DFT results

Task: estimate the derived from r2SCAN+rVV10 and from the RPA on formation and cohesion (on r2SCAN's orbitals) result for Cd4TeSe3 in Pmm2.
Answer: RPA heat of formation per unit volume 3.63 kJ/cm³

Task: estimate the r2SCAN result for ordered Ba0.5Sr0.5O in Fd-3m, cubic.
Answer: crystal density 5.51 g cm⁻³ and formation energy ΔEcp relative to the most competing phases 29 meV/atom